Computed values

Formula; Space group; Case; Method; Result
1T-niobium(IV) selenide; -; -; rev-vdW-DF2; density of electronic states g(E) within roughly 0.4 eV on either side of the Fermi level 0.558 states/eV per atom
orthorhombic Cu2 Hf1 Rh2 Sc1 Si4; C222, orthorhombic; -; r2SCAN meta-GGA; "density of electronic states g(E) within roughly 0.4 eV on either side of the Fermi level 0.498 states/eV per atom; highest phonon frequency at q = 0 for the cell used in the calculation 515.1 cm^-1; E_mix (ref. ScRhCuSi₂ and HfRhCuSi₂, both I4̄m2) 3.997 meV per atom"
monoclinic C6 La1 Rh3 Y2; C2, monoclinic; -; r2SCAN meta-GGA; "density of electronic states g(E) within roughly 0.4 eV on either side of the Fermi level 0.189 states/eV per atom; highest phonon frequency at q = 0 for the cell used in the calculation 1456 cm^-1; E_mix (ref. YRhC₂ and LaRhC₂, both Amm2) 17.42 meV per atom"
PbSi2Ge3; P3m1; -; DFT-LDA; density of electronic states g(E) within roughly 0.4 eV on either side of the Fermi level 0.164 states/eV per atom
trigonal Hf1 N3 Nb1 Ti1; P312, trigonal; -; r2SCAN meta-GGA; density of electronic states g(E) within roughly 0.4 eV on either side of the Fermi level 0.514 states/eV per atom
tetragonal In2 Rh1; I4/mcm, tetragonal; -; DFT-LDA; density of electronic states g(E) within roughly 0.4 eV on either side of the Fermi level 0.482 states/eV per atom
monoclinic chromium gallium carbide; C2/m, monoclinic; -; GGA-PBEsol; "density of electronic states g(E) within roughly 0.4 eV on either side of the Fermi level 0.912 states/eV per atom; spin polarization P close to the Fermi level 2.18 %; highest phonon frequency at q = 0 for the cell used in the calculation 730.4 cm^-1; maximum local spin moment 0.654 μ_B"
tetragonal Ca2 N1 Ni1 Pt1; P4/mmm, tetragonal; -; MS-PBEl; density of electronic states g(E) within roughly 0.4 eV on either side of the Fermi level 0.378 states/eV per atom
tetragonal Fe1 Tl3; P4₂/mnm, tetragonal; -; BEEF-vdW; "density of electronic states g(E) within roughly 0.4 eV on either side of the Fermi level 0.659 states/eV per atom; spin polarization P close to the Fermi level -17.52 %; maximum local spin moment 2.664 μ_B"
HfGeSe4; I41/a; +1.2% uniaxial strain along [100]; SCAN+rVV10; density of electronic states g(E) within roughly 0.4 eV on either side of the Fermi level 0.249 states/eV per atom
monoclinic Co2 Ni2 Ru1; C2/m, monoclinic; -; DFT-LDA; "density of electronic states g(E) within roughly 0.4 eV on either side of the Fermi level 1.388 states/eV per atom; spin polarization P close to the Fermi level -31.03 %; maximum local spin moment 1.619 μ_B"
Si6CSn4Ge; P1; -; N12; density of electronic states g(E) within roughly 0.4 eV on either side of the Fermi level 0.081 states/eV per atom
monoclinic Ag2 Cu1 O6 Pd3; P2/m, monoclinic; at the lattice parameters of Pd₃Ag₂AuO₆; GGA-PBEsol; density of electronic states g(E) within roughly 0.4 eV on either side of the Fermi level 0.457 states/eV per atom
tetragonal Co1 Mg2 Pt1 Sb2; P4̄m2, tetragonal; -; HISS; density of electronic states g(E) within roughly 0.4 eV on either side of the Fermi level 0.408 states/eV per atom
tetragonal Ge1 Si7 W4; P4mm, tetragonal; -; MS-PBEl; density of electronic states g(E) within roughly 0.4 eV on either side of the Fermi level 0.134 states/eV per atom
trigonal S1 Se1 V1; P3m1, trigonal; -; r2SCAN+rVV10; "density of electronic states g(E) within roughly 0.4 eV on either side of the Fermi level 0.250 states/eV per atom; spin polarization P close to the Fermi level -26.50 %; maximum local spin moment 1.065 μ_B"
monoclinic Bi2 S3 Sb1 Sc6; C2/m, monoclinic; uniaxial strain ε = -1.6% along [010]; HISS; "density of electronic states g(E) within roughly 0.4 eV on either side of the Fermi level 0.354 states/eV per atom; strain-induced change in total energy 2.020 meV per atom; uniaxial stress σ (positive in tension) -1.917 GPa"
tetragonal Ag3 Au2 Cd1 Pd6; I4mm, tetragonal; -; TM; density of electronic states g(E) within roughly 0.4 eV on either side of the Fermi level 0.565 states/eV per atom
trigonal Mn2 Ni1 Pt9; P3̄m1, trigonal; -; v2-sregTM; "density of electronic states g(E) within roughly 0.4 eV on either side of the Fermi level 0.907 states/eV per atom; spin polarization P close to the Fermi level -3.67 %; maximum local spin moment 3.739 μ_B"
MoIr3Al2; P4/mmm; -; r2SCAN meta-GGA; density of electronic states g(E) within roughly 0.4 eV on either side of the Fermi level 0.290 states/eV per atom
tetragonal Cu4 Sc1 Ti1 Zr6; I4mm, tetragonal; +2.4% biaxial strain parallel to (001); BEEF-vdW; density of electronic states g(E) within roughly 0.4 eV on either side of the Fermi level 0.810 states/eV per atom
orthorhombic B2 Hf1 Zr1; Amm2, orthorhombic; -; r2SCAN+SOC; density of electronic states g(E) within roughly 0.4 eV on either side of the Fermi level 0.543 states/eV per atom
monoclinic Al4 Pb4 Sc3 Y1; Cm, monoclinic; -; GGA-PBEsol; density of electronic states g(E) within roughly 0.4 eV on either side of the Fermi level 0.452 states/eV per atom
tetragonal Ag2 In1 O4; I4₁/a, tetragonal; -; HSE06 hybrid DFT; density of electronic states g(E) within roughly 0.4 eV on either side of the Fermi level 0.384 states/eV per atom
monoclinic Co1 Fe6 Ni2 Pd3; C2/m, monoclinic; -; DFT-LDA; "density of electronic states g(E) within roughly 0.4 eV on either side of the Fermi level 1.004 states/eV per atom; spin polarization P close to the Fermi level -29.44 %; maximum local spin moment 2.606 μ_B"
monoclinic Ag2 Ba3 Pd4 Sr1; C2, monoclinic; -; vdW-DF-cx; density of electronic states g(E) within roughly 0.4 eV on either side of the Fermi level 0.434 states/eV per atom
tetragonal Ag1 Au1 Ir2 Sn8; I4/mmm, tetragonal; -; rMS-RPBEl; density of electronic states g(E) within roughly 0.4 eV on either side of the Fermi level 0.413 states/eV per atom
tetragonal Cd5 Se4 Te1; I4/m, tetragonal; -; r2SCAN+D3(BJ); density of electronic states g(E) within roughly 0.4 eV on either side of the Fermi level 0.299 states/eV per atom
triclinic Ir1 Se4 Sn1; P1̄, triclinic; -; r2SCAN+D3(BJ); density of electronic states g(E) within roughly 0.4 eV on either side of the Fermi level 0.593 states/eV per atom
cubic C1 Mg1 Ni3; Pm3̄m, cubic; -; WC; density of electronic states g(E) within roughly 0.4 eV on either side of the Fermi level 0.726 states/eV per atom
LaAg4; I4/mmm; -; mBEEF; density of electronic states g(E) within roughly 0.4 eV on either side of the Fermi level 0.428 states/eV per atom
Ga7N3Sb2As2; P1; -; optB88-vdW; density of electronic states g(E) within roughly 0.4 eV on either side of the Fermi level 0.132 states/eV per atom